| formula | space group | system | method | result |
|---|---|---|---|---|
| La2Si2O7 | C2/m | (1 1 0) facet, 11.4 Å thick | HISS | electron affinity (EA) 0.95 eV |
| La3TiPd12 | P4/mmm | - | r²SCAN | DOS within ~0.4 eV of E_F 0.268 states/eV per atom |
| SrNiSi2 | R-3m | (10-10) surface, 6.7 Å film | PBEsol | surface energy γ 1.39 J/m^2 |
| Cs2CuAuCl2Br4 | I4/mmm | (1 0 0) facet, 3.7 Å thick | HSE06 | ionization potential 6.26 eV |
| Ag2AlBO4 | I-4 | - | r²SCAN+rVV10 | CBM effective mass 0.39 m_e |
| Cs5CuSb2 | R-3m | (10-10) facet, 9.2 Å thick | HSE06 | ionization potential 1.50 eV |
| CrNi5 | P-62m | aluminum atom occupying a nickel lattice site (next to 3 Cr and 9 Ni), 1 out of 30 | r²SCAN | DOS within ~0.4 eV of E_F 1.179 states/eV per atom; spin polarization near E_F -15.83 %; M_tot per cell 32.18 μB; highest spin magnetic moment among all atomic sites 2.561 μB |
| Sc2BiTe | R3m | neutral tellurium vacancy, 28-atom host supercell, chemical potentials taken from the elemental phases | PBEsol | energy of formation 3.85 eV |
| Zr2TiIr2RhIn3 | Amm2 | - | r²SCAN | mixing energy relative to Zr3Ir2RhIn3 and Ti3Ir2RhIn3 in the P-62m structure 13.69 meV/atom |
| Hf2Ta2CN3 | P-3m1 | (11-20) facet, 7.7 Å thick | HISS | work function 4.30 eV |
| HfMoCN | P31m | tungsten atom occupying a molybdenum lattice site (3-fold site), 1 out of 9 | r²SCAN+SOC | DOS within ~0.4 eV of E_F 0.400 states/eV per atom |
| ZnAl3 | C2/m | gallium atom occupying a zinc lattice site, 1 out of 9 | HSE06 | substitution energy 0.01 eV |